Computed values

Formula & Space group & System & Method & Remark & Result \\
\hline
intermediate in the aqueous cleavage of the Hf-O bond of Hf(OH)3-OAl(OH)2(H2O) (a cluster model of doped or mixed HfO2) by HF with H3O⁺ & - & 3 further explicit waters, etchant at 1 mol/L, its parts already together, a path on which the metal first binds the new group; at this point: with the bond whole and a new group other than water on the metal & ωB97M-V/SMD//B3LYP-D4 & - & Hf-O Wiberg bond order (bond to the leaving group) 0.42; intrinsic atomic orbital charge on the central Hf 1.83 e; intrinsic atomic orbital charge on the leaving O -0.85 e; Hf-F Wiberg bond order (new bond) 0.70 \\
perovskite SrHfO3 with 4 Ba for Sr in 8 formula units & - & one quasi-random cell, stress-free, space group Pmm2, pseudocubic axes a ≤ b ≤ c, single domain at 0 K and fixed strain & DFT (PBEsol) & not checked against measurements & permittivity between fields of ±1 MV/cm (along a) 44.1; polarization induced by 1 MV/cm (along a) 3.82 μC/cm²; energy density stored at 1 MV/cm (along a) 1.90 J/cm³ \\
the gas-phase dissociative electron attachment e⁻ + CH2(SiMe3)2 → CH2SiMe3⁻ + SiMe3 & - & parent molecule: bis(trimethylsilyl)methane & r²SCAN-D4//ωB97X-D3(BJ) & not checked against measurements & thermochemical threshold energy at 0 K 2.92 eV \\
Al(CH3CH(CH2)CH3)3Br adsorbed on Al-terminated Al3Ta(110) & - & - & rev-vdW-DF2 & - & net Bader charge on the adsorbate -0.93 e; work function change on adsorption (one adsorbate per 1.86 nm²) 0.33 eV; highest harmonic wavenumber of the adsorbate 3004 cm-1 \\
ZrO$_2$:Al,Ta (3.12 and 3.12 cat%, respectively) in the monoclinic P21/c phase & - & 0 GPa, Zr$_{30}$AlTaO$_{64}$ quasirandom supercell, single configuration & DFT (PBEsol) & not checked against measurements & mean optical permittivity 5.29 \\
gaseous Fe(CO)3(PH3) & - & name: tricarbonyl(phosphine)iron & B2GP-PLYP-D3(BJ)//ωB97X-D3(BJ) & not checked against measurements; a ground state's spin is unsure; spin-contaminated & vertical ionization energy 7.32 eV; adiabatic ionization energy 6.55 eV; vertical electron affinity 0.43 eV \\
B2H6 adsorbed on fluorinated β-Ga2O3(010), with 2.9 terminal F and 8.7 bridging F per nm² & - & coverage 0.73 per nm², intact & HSE06-D3//r²SCAN+rVV10 & not checked against measurements; the surface is metastable, as it has a lower form & adsorption energy (negative if bound) -0.59 eV \\
a-Al$_2$O$_3$ (7.2 OH/nm²) & - & Cl atom (in Cl2Si; bonded to Si; one of 2 alike) of reacted SiCl2 (turned into Cl2HOSi (with OH from the slab, on Al)), at a coverage of 0.90/nm² & r²SCAN on r²SCAN+rVV10 geometries & one small patch, and a learned potential made the glass; the surface is metastable, as it has a lower form; other products may be lower & Bader charge of Cl (ground state) -0.77 e; Bader charge of Cl (with the core hole, counting its charge) 0.01 e; adsorbate's gain of Bader electrons with the core hole (which overstates the charge transfer) 0.17; range of the initial-state Cl 2p3/2 shifts over the like atoms (highest less lowest) 0.24 eV \\
wurtzite gallium mononitride & - & vacancy–B defect pair (VGa–BGa), charge -2, spin 1/2, about C1 symmetry, nucleus: B with 4 N at 1.60 to 1.66 Å, part of the defect, 1.6 Å from the atom with the most spin & r²SCAN on HSE06 geometries & in a test radical the isotropic part was over 25% off the all-electron value & isotropic ¹¹B hyperfine coupling a -25.8 MHz; axial ¹¹B hyperfine coupling b (A∥ = a + 2b) 2.61 MHz \\
HF* dissociation to F* and H* on the Si-terminated NiSi$_2$(111) surface & - & - & rev-vdW-DF2 & - & F-H distance in the transition state (breaking bond) 1.17 Å; magnitude of the transition state's imaginary frequency (rigid slab) 856 cm-1; net Bader charge on the adsorbate in the transition state -0.36 e; zero-point correction to the forward barrier -0.13 eV \\
gaseous germylene (GeH2) & - & Ge atom (bonded to 2 H), isolated-molecule calculation & HSE06 ΔSCF on r²SCAN+rVV10 geometries & a 3p hole stands in for the 3d one & core-level Ge 3d5/2 binding energy (from the vacuum level, calibrated to one measured line) 37.55 eV; core-level Ge 3d5/2 binding-energy shift (relative to Ge bonded to 4 H in gaseous GeH4) 0.70 eV \\
wurtzite Al$_{0.67}$Sc$_{0.33}$N doped with Zn on 12.5% of cation sites and charge-compensated by vacancies on 4.17% of the N sites & - & 0 GPa, Al$_{26}$Sc$_{16}$Zn$_6$N$_{46}$ quasirandom supercell, single configuration & DFT-LDA & the same calculation in r2SCAN+rVV10 missed its lab check & electromechanical coupling kt² 24.4 % \\
amorphous In2O3 & - & In atom (bonded to 5 O; 3.02 Å from the defect) at an O vacancy holding two H (charge 0; as two H on metals; the missing O was bonded to 4 In; nearest metals In at 2.0 Å, In at 2.1 Å, In at 2.9 Å, In at 3.2 Å and In at 3.6 Å) & HSE06 on r²SCAN geometries & such values missed their lab check, which had only other elements; a learned potential made the glass; the structure isn't a minimum in HSE06; the sign means little, as η is near 1 & quadrupole coupling C_Q of ¹¹⁵In -313 MHz \\
bare amorphous InGaZnO4 & - & I atom (bonded to Si, and to In of the surface) of intact adsorbed SiH2I2, coverage 0.86 per nm² & PBEsol ΔSCF on r²SCAN+rVV10 geometries & its lab check passed, but had no case like this; one small patch, and a learned potential made the glass; at best metastable, as a reacted form is lower & core-level I 3d5/2 binding energy (from the vacuum level of the adsorbate-free surface, calibrated to one measured line) 626.20 eV \\
oxidative attack of HOCl on the Si–Si bond of SiH$_2$(SiH$_3$)–SiH$_3$ (a cluster representing silicon) in water & - & 3 additional explicit water molecules, 1 M etchant, single-step oxidation & ωB97M-V/C-PCM//B3LYP-D4 & this method missed its lab check; the change with temperature is unreliable & log10 of the Eyring rate per bond in s⁻¹ (80 °C, 1 mol/L of etchant) -7.1 \\
electron-impact ion-pair formation from gas-phase Cd(OH)$_2$ yielding Cd(OH)⁺ and OH⁻ & - & - & ωB97M-V//ωB97X-D3(BJ) & not checked against measurements & thermochemical threshold energy at 0 K 10.08 eV \\
CsCl-type NiAl(110) / one sheet of 2H-TaS2 / CsCl-type NiAl(110) junction & - & layers from the bottom up, 4:5:4 surface unit cells, at most 1.4% strain, close-packed rows turned 25° then 25° layer by layer, zigzag rows for the sheet & r²SCAN+rVV10 & an idealized interface & interlayer spacing (between the 2H-TaS2 and the upper NiAl) 2.27 Å; shortest S-Al distance (between the 2H-TaS2 and the upper NiAl) 2.51 Å; shortest S-Ni distance (between the 2H-TaS2 and the upper NiAl) 2.23 Å; shortest Ta-Al distance (between the 2H-TaS2 and the upper NiAl) 3.80 Å \\
P on an Al site at the Σ3 (112)[1$\bar{1}$0] symmetric tilt grain boundary of L1_2-ordered Al$_3$Sc & - & one Al atom replaced by solute per 1.64 nm² of GB, 0.3 Å from the boundary plane & DFT (r2SCAN) & not checked against measurements & segregation energy from a substitutional site in bulk Al3Sc (negative if bound) -1.03 eV \\
gas-phase reaction TaCl4(NHiPr) → TaCl4(NH2) + propene & - & - & transition-state theory on PBE0-D3(BJ) & not checked against measurements & log10 of the high-pressure rate constant in s⁻¹ (200 °C) -12.5; log10 of the high-pressure rate constant in s⁻¹ (300 °C) -7.8; log10 of the high-pressure rate constant in s⁻¹ (400 °C) -4.5 \\
amorphous In-Ga-Zn oxide (In:Ga:Zn = 1:1:4) & - & O atom (bonded to 2 Ga and 1 Zn at 1.82 to 1.92 Å), defect-free, quenched sample 2 & LAK on r²SCAN geometries & such values missed their lab check; a learned potential made the glass & quadrupole coupling C_Q of ¹⁷O 4.39 MHz \\
gas-phase dissociation Ni(CO)2(CNMe) → Ni(CO)(CNMe) + CO & - & CNMe: methyl isocyanide & PBE0-D3(BJ)//ωB97X-D3(BJ) & not checked against measurements & bond dissociation energy at 0 K 1.43 eV \\
F at the Σ9 (221)[1-10] symmetric tilt grain boundary in fcc Rh & - & substituting for Rh, 4.62 solute atoms per nm² & PBEsol + Landauer transport & the same calculation in r2SCAN missed its lab check on pure metals' clean boundaries; the solute changed the boundary's structure; may not be converged & specific resistance added to the clean boundary's 0.168 fΩ m²; specific resistance 0.575 fΩ m²; mean electron reflection probability 56.3 %; Landauer conductance per area 0.9792 ×10¹⁵ S/m² \\
2×1-reconstructed Si(001) with rebonded SB steps, otherwise H-terminated & - & reaction NH3(g) → NH2* + H* (dissociative adsorption) at two neighbouring rebonded atoms at a step's foot (bare Si and bare Si), lateral cell area of 4.73 nm² & r²SCAN+rVV10 & - & length of the new N-Si bond in the product 1.73 Å; length of the new H-Si bond in the product 1.49 Å \\
L12 LaTl$_3$ & Pm$\bar{3}$m & r2SCAN-relaxed structure & LAK + Boltzmann transport with a constant relaxation time & the same calculation in r2SCAN missed its lab check on Hall coefficients for a constant mean free path; the mean Hall coefficient's sign depends on the scattering that is assumed & ordinary weak-field Hall coefficient at 295 K (negative if electron-like) -3.17 ×10⁻¹⁰ m³/C \\